DFT results

crystal; symmetry; system; method; result
Al7P4As3; R3, rhombohedral; point defect S_P (site 2 of 2), sublattice concentration 1/12; PBEsol; substitution energy 0.10 eV
A15 PtV3; -; point defect W_Pt, sublattice concentration 1/8; r2SCAN; "lattice constant a 4.790 Å; mean distance from the doped site to its 12 nearest neighbours 2.669 Å; change in volume per atom 0.370 %"
ZnCaO2; Pnma, orthorhombic; point defect Bi_Ca, sublattice concentration 1/8; PBEsol; substitution energy 5.85 eV
Ni2IrSc4; R-3m, rhombohedral; (0001) surface plane, d_slab = 7.2 Å; PBEsol; surface energy 1.09 J/m²